DFT results

Task: estimate the r2SCAN+rVV10 result for C<sub>22</sub>H<sub>17</sub>As [P2<sub>1</sub>, monoclinic].
Answer: DOS effective mass m<sub>d</sub>* of the conduction band 8.2 mₑ, effective density of states at the conduction band edge at 300 K 5.9e+20 cm^-3, energy difference between the first and second conduction bands 0.00 eV, effective hole mass 19 mₑ, hole density-of-states effective mass 9.8 mₑ and effective density of states in the valence band at 300 K 7.7e+20 cm^-3